Simulation summary

When Y3Sc2Al2N7 (I4/mmm) is calculated with PET-OMat-S+D3(BJ) (machine-learned potential), the E_f is -1.61 eV/atom.